amorphous multicomponent oxide with In, Ga and Zn cations in a mole ratio of 1:3:6, O atom (bonded to 1 In, 1 Ga and 2 Zn at 1.92 to 2.17 Å), sample 8, generated by quenching, no defect introduced
functional: r²SCAN
remark: such values missed their lab check; a learned potential made the glass
quadrupole coupling C_Q of ¹⁷O: -2.00 MHz
field-gradient asymmetry η: 0.18

amorphous multicomponent oxide with In, Ga and Zn cations in a mole ratio of 1:4:1, O atom (bonded to 3 Ga at 1.83 to 2.10 Å), sample 4, generated by quenching, no defect introduced
functional: HSE06 on r2SCAN geometries
remark: such values missed their lab check; a learned potential made the glass
quadrupole coupling C_Q of ¹⁷O: 5.67 MHz

amorphous multicomponent oxide with In, Ga and Zn cations in a mole ratio of 2:1:2, O atom (bonded to 3 In and 1 Zn; 3.47 Å from the defect) at an O vacancy (charge 0; the missing O was bonded to 1 Ga and 3 Zn; nearest metals Zn at 1.2 Å, Ga at 1.9 Å, Zn at 2.3 Å, Zn at 2.6 Å and Zn at 3.6 Å)
functional: HSE06 on r2SCAN geometries
remark: such values missed their lab check; a learned potential made the glass
quadrupole coupling C_Q of ¹⁷O: -2.18 MHz

amorphous multicomponent oxide with In, Ga and Zn cations in a mole ratio of 10:1:1, O atom (bonded to 4 In; 2.63 Å from the defect) at interstitial H (charge -1; as a hydroxyl; nearest metals Zn at 2.5 Å, In at 2.6 Å, In at 2.8 Å, In at 2.9 Å and In at 3.3 Å)
functional: r²SCAN
remark: such values missed their lab check; a learned potential made the glass; it may ionize in a larger cell; metals trap two of the electrons, and in HSE06 such forms are almost never as stable as charge +1
quadrupole coupling C_Q of ¹⁷O: 2.81 MHz
field-gradient asymmetry η: 0.29

amorphous indium-gallium oxide (1:1 In:Ga), O atom (bonded to 2 In and 1 Ga; 2.78 Å from the defect) at an O vacancy holding two H (charge +2; as one H on metal and a hydroxyl; the missing O was bonded to 2 In and 1 Ga; nearest metals Ga at 1.8 Å, In at 2.3 Å, In at 2.9 Å, In at 3.7 Å and Ga at 3.7 Å)
functional: LAK on r2SCAN geometries
remark: such values missed their lab check; a learned potential made the glass
quadrupole coupling C_Q of ¹⁷O: 5.60 MHz

amorphous indium-zinc oxide (2:1 In:Zn), O atom (bonded to 3 In and 1 Zn; 3.24 Å from the defect) at interstitial H (charge -1; as H on metal; nearest metals In at 1.9 Å, In at 2.0 Å, Zn at 2.9 Å, In at 3.1 Å and In at 3.1 Å)
functional: LAK on r2SCAN geometries
remark: such values missed their lab check; a learned potential made the glass; usually not the lowest form at this charge
quadrupole coupling C_Q of ¹⁷O: 2.33 MHz

amorphous gallium-zinc oxide (5:1 Ga:Zn), O atom (bonded to 2 Ga and 1 Zn; 2.94 Å from the defect) at an O vacancy holding two H (charge +2; as one H on metal and a hydroxyl; the missing O was bonded to 3 Ga; nearest metals Ga at 1.9 Å, Ga at 2.0 Å, Ga at 2.1 Å, Zn at 3.0 Å and Ga at 3.1 Å)
functional: r²SCAN
remark: such values missed their lab check; a learned potential made the glass
quadrupole coupling C_Q of ¹⁷O: 5.89 MHz
field-gradient asymmetry η: 0.42

melt-quenched amorphous InGaZnO$_{4}$ (quench rate 270 K/ps), O atom (bonded to 2 Ga and 1 Zn; 2.33 Å from the defect) at an O vacancy with one H 2.7 Å away (charge -1; as H on metal; the missing O was bonded to 1 In, 1 Ga and 1 Zn; the metals nearest to the vacant site are In at 1.3 Å, Ga at 1.6 Å, Zn at 2.7 Å, In at 3.1 Å and Ga at 3.4 Å)
functional: LAK on r2SCAN geometries
remark: such values missed their lab check; a learned potential made the glass; metals trap two of the electrons, and in HSE06 such forms are almost never as stable as charge +1
quadrupole coupling C_Q of ¹⁷O: 3.46 MHz

amorphous In-Ga-Zn oxide (In:Ga:Zn = 2:3:1), O atom (bonded to 2 In and 2 Ga at 1.82 to 2.59 Å), defect-free, quenched sample 8
functional: HSE06 on r2SCAN geometries
remark: such values missed their lab check; a learned potential made the glass
quadrupole coupling C_Q of ¹⁷O: -4.28 MHz

amorphous In-Ga-Zn oxide (In:Ga:Zn = 1:3:2), O atom (bonded to 1 In, 1 Ga and 1 Zn; 2.62 Å from the defect) at interstitial H (charge -1; as H on metal; nearest metals Ga at 1.8 Å, Zn at 1.8 Å, Zn at 2.8 Å, In at 2.9 Å and Ga at 3.1 Å)
functional: LAK on r2SCAN geometries
remark: such values missed their lab check; a learned potential made the glass; usually not the lowest form at this charge
quadrupole coupling C_Q of ¹⁷O: 4.96 MHz

amorphous indium-gallium oxide (1:5 In:Ga), O atom (bonded to 1 In and 2 Ga at 1.83 to 2.43 Å), sample 6, generated by quenching, no defect introduced
functional: HSE06 on r2SCAN geometries
remark: such values missed their lab check; a learned potential made the glass
quadrupole coupling C_Q of ¹⁷O: 4.65 MHz

amorphous multicomponent oxide with In, Ga and Zn cations in a mole ratio of 3:2:1, O atom (bonded to 1 In and 2 Ga; 2.72 Å from the defect) at an O vacancy holding one H (charge -1; as H on metal; the missing O was bonded to 2 In and 1 Ga; nearest metals In at 1.9 Å, In at 2.1 Å, Ga at 2.4 Å, Ga at 3.3 Å and Ga at 3.4 Å)
functional: HSE06 on r2SCAN geometries
remark: such values missed their lab check; a learned potential made the glass; it may ionize in a larger cell; metals trap two of the electrons, and in HSE06 such forms are almost never as stable as charge +1
quadrupole coupling C_Q of ¹⁷O: 5.56 MHz

amorphous multicomponent oxide with In, Ga and Zn cations in a mole ratio of 1:2:1, O atom (bonded to 1 In and 2 Ga; 3.02 Å from the defect) at an O vacancy holding one H (charge -1; as H on metal; the missing O was bonded to 2 Ga and 1 Zn; nearest metals Ga at 1.4 Å, Ga at 2.1 Å, Zn at 2.6 Å, Ga at 2.9 Å and Ga at 3.1 Å)
functional: LAK on r2SCAN geometries
remark: such values missed their lab check; a learned potential made the glass; it may ionize in a larger cell; metals trap two of the electrons, and in HSE06 such forms are almost never as stable as charge +1
quadrupole coupling C_Q of ¹⁷O: 3.51 MHz

amorphous In-Ga oxide (In:Ga = 1:2), O atom (bonded to 2 In and 2 Ga at 2.00 to 2.28 Å), defect-free, quenched sample 4
functional: HSE06 on r2SCAN geometries
remark: such values missed their lab check; a learned potential made the glass
quadrupole coupling C_Q of ¹⁷O: 2.91 MHz

amorphous multicomponent oxide with In, Ga and Zn cations in a mole ratio of 2:1:3, O atom (bonded to 1 In and 3 Zn; 3.80 Å from the defect) at interstitial H (charge -1; as a hydroxyl; nearest metals Ga at 2.3 Å, Zn at 2.6 Å, Ga at 2.6 Å, In at 2.8 Å and In at 2.8 Å)
functional: HSE06 on r2SCAN geometries
remark: such values missed their lab check; a learned potential made the glass; metals trap two of the electrons, and in HSE06 such forms are almost never as stable as charge +1; includes a lasting rearrangement of the glass; the sign means little, as η is near 1
quadrupole coupling C_Q of ¹⁷O: 1.99 MHz

amorphous multicomponent oxide with In, Ga and Zn cations in a mole ratio of 1:1:4, O atom (bonded to 2 Ga and 2 Zn; to 2 Ga and 1 Zn without the defect; 3.35 Å from the defect) at interstitial H (charge -1; as a hydroxyl; nearest metals Zn at 2.3 Å, Zn at 2.5 Å, Zn at 2.5 Å, Zn at 2.6 Å and Ga at 2.9 Å)
functional: HSE06 on r2SCAN geometries
remark: such values missed their lab check; a learned potential made the glass; it may ionize in a larger cell; metals trap two of the electrons, and in HSE06 such forms are almost never as stable as charge +1; includes a lasting rearrangement of the glass
quadrupole coupling C_Q of ¹⁷O: 4.70 MHz

amorphous indium-gallium oxide (2:1 In:Ga), O atom (bonded to 3 In and 1 Ga at 2.13 to 2.28 Å), sample 6, generated by quenching, no defect introduced
functional: HSE06 on r2SCAN geometries
remark: such values missed their lab check; a learned potential made the glass
quadrupole coupling C_Q of ¹⁷O: 1.74 MHz

amorphous Ga-Zn oxide (Ga:Zn = 1:2), O atom (bonded to 1 Ga and 3 Zn; 3.16 Å from the defect) at an O vacancy with one H 2.6 Å away (charge -1; as H on metal; the missing O was bonded to 4 Zn; the metals nearest to the vacant site are Zn at 1.5 Å, Zn at 1.6 Å, Zn at 1.8 Å, Zn at 2.1 Å and Zn at 3.5 Å)
functional: LAK on r2SCAN geometries
remark: such values missed their lab check; a learned potential made the glass; metals trap two of the electrons, and in HSE06 such forms are almost never as stable as charge +1
quadrupole coupling C_Q of ¹⁷O: -2.07 MHz

amorphous multicomponent oxide with In, Ga and Zn cations in a mole ratio of 3:1:2, O atom (bonded to 2 In and 1 Ga; 2.61 Å from the defect) at an O vacancy (charge 0; the missing O was bonded to 3 In and 1 Ga; nearest metals In at 1.9 Å, In at 2.1 Å, In at 2.3 Å, Ga at 2.9 Å and Zn at 3.3 Å)
functional: r²SCAN
remark: such values missed their lab check; a learned potential made the glass
quadrupole coupling C_Q of ¹⁷O: 4.41 MHz
field-gradient asymmetry η: 0.72

In$_{2}$O$_{3}$ (amorphous), O atom (bonded to 4 In at 2.10 to 2.54 Å), sample 5, generated by quenching, no defect introduced
functional: r²SCAN
remark: such values missed their lab check; a learned potential made the glass
quadrupole coupling C_Q of ¹⁷O: 3.35 MHz
field-gradient asymmetry η: 0.53

amorphous indium-zinc oxide (1:3 In:Zn), O atom (bonded to 2 In and 2 Zn at 1.93 to 2.55 Å), sample 7, generated by quenching, no defect introduced
functional: HSE06 on r2SCAN geometries
remark: such values missed their lab check; a learned potential made the glass
quadrupole coupling C_Q of ¹⁷O: -2.64 MHz

amorphous indium-zinc oxide (1:2 In:Zn), O atom (bonded to 3 In and 1 Zn; 3.41 Å from the defect) at an O vacancy (charge +2; the missing O was bonded to 2 In and 2 Zn; nearest metals Zn at 2.2 Å, Zn at 2.7 Å, In at 2.8 Å, In at 3.0 Å and Zn at 3.1 Å)
functional: HSE06 on r2SCAN geometries
remark: such values missed their lab check; a learned potential made the glass
quadrupole coupling C_Q of ¹⁷O: 2.39 MHz

amorphous gallium-zinc oxide (2:1 Ga:Zn), O atom (neighbours Ga at 1.83 Å (which has 3 O), Ga at 1.84 Å (4 O), Zn at 2.05 Å (4 O); 2.84 Å from the defect) at interstitial H (charge -1; as H on metal; nearest metals Ga at 1.6 Å, Zn at 2.1 Å, Zn at 2.8 Å, Ga at 2.9 Å and Zn at 3.5 Å)
functional: LAK on r2SCAN geometries
remark: such values missed their lab check; a learned potential made the glass; usually not the lowest form at this charge; includes a lasting rearrangement of the glass; the sign means little, as η is near 1
quadrupole coupling C_Q of ¹⁷O: 4.66 MHz
field-gradient asymmetry η: 0.94

Ga$_{2}$O$_{3}$ (amorphous), O atom (bonded to 3 Ga; 3.14 Å from the defect) at interstitial H (charge -1; as a hydroxyl; nearest metals Ga at 2.4 Å, Ga at 2.4 Å, Ga at 2.5 Å, Ga at 3.0 Å and Ga at 3.2 Å)
functional: r²SCAN
remark: such values missed their lab check; a learned potential made the glass; metals trap two of the electrons
quadrupole coupling C_Q of ¹⁷O: 5.13 MHz
field-gradient asymmetry η: 0.34